Simulation summary

crystal	case	method	remark	harmonic wavenumber [cm-1]
bare α-quartz SiO2(0001), closed by siloxane bridges	band of the antisymmetric Si-O stretch of O bonded to two Si (one mode per cell) at the reacting site after the step SiMe3(NMe2) → SiMe3* + NMe2*, 1.4 nm² cell	PBEsol	such values missed their lab check in r2SCAN+rVV10; the product may have lower forms	1062